DFT results

Crystal & Space group & Case & Functional & Remark & Result \\
\hline
Sc2S2Te & Immm, No. 71 & +3% biaxial strain parallel to (001) & GW (G0W0@r2SCAN) & - & calculated band gap 2.32 eV \\
Au5Cu3 & P4/mmm & - & EAM (force field) & - & lowest optical phonon at the zone centre (negative if imaginary) 39.94 cm⁻¹ \\
Sr4ZnO5 & I4, No. 79 & - & HSE06 & - & energy of formation -2.44 eV/atom \\
Co8Ni & I4/mmm, No. 139 & - & MACE-MPA-0 (machine-learned potential) & - & lowest optical phonon at the zone centre (negative if imaginary) 161.8 cm⁻¹ \\
ZrIrSi & Pnma & - & PET-OMAD-S (machine-learned potential) & - & energy relative to the P-62m structure -42.54 meV/atom \\
Hf2Pd3Au4 & C2/m & - & PBEsol & - & lowest optical phonon at the zone centre (negative if imaginary) 64.92 cm⁻¹ \\
Mg3La4Ge & P4/mmm, No. 123 & +1% biaxial strain parallel to (110) & HSE06 & - & calculated band gap 0.00 eV \\
ordered Hf0.5Ti0.5S2 & C2/m, No. 12 & - & PBEsol & doubtful: it includes the strain energy of another functional's geometry & energy of formation -1.46 eV/atom \\
C4H10O & P1, No. 1 & 3 GPa & rVV10 & - & lowest optical phonon at the zone centre (negative if imaginary) 82.68 cm⁻¹ \\
TiNb3Co7Ag & R3m, No. 160 & - & PET-OMat-S (machine-learned potential) & - & elastic constant C44 88.26 GPa; Poisson's ratio (Hill average) 0.275; longitudinal speed of sound in a polycrystal 5.872 km/s; transverse speed of sound in a polycrystal 3.272 km/s; elastic Debye temperature 458.0 K \\
Ru3Ge & Pm-3m, No. 221 & - & SevenNet-l3i5 (machine-learned potential) & - & lowest optical phonon at the zone centre (negative if imaginary) 74.80 cm⁻¹ \\
MgHf3N4 & I4/mmm, No. 139 & under uniaxial strain of +2.25% in the [001] direction & PET-MAD-S 1.6 (machine-learned potential) & - & volume 11.5 Å³/atom \\
Li2MnCl4 & I-4, No. 82 & moments aligned in the same direction & DD-r2SCANH & - & largest spin moment on one atom 4.578 μB \\
Ta2CrMn3 & R-3m & spins parallel & AM05 & - & net moment 0.40 μB/atom \\
Cu4ZnCdSn2S8 & C2, No. 5 & +1% biaxial strain parallel to (001) & PBEsol & - & volume 20.3 Å³/atom \\
SnHg2Zn2Se5 & R3m, No. 160 & - & r2SCAN & - & density 6.223 g/cm³; mean distance to the nearest neighbour 2.588 Å; lattice constant a 4.174 Å; lattice constant c 55.47 Å; mean distance from the Sn site to its 4 nearest neighbours 2.908 Å \\